Simulation summary

[HSE06] HfO2 (hafnium oxide) (Pca2_1), Si_Hf–Ti_Hf center, global-minimum configuration found for each charge state (remark: not checked against measurements): relaxation volume at charge -1, Fermi level at the top of the valence band = -4.5 Å^3, V_rel (q = -1, EF = CBM) = -5.9 Å^3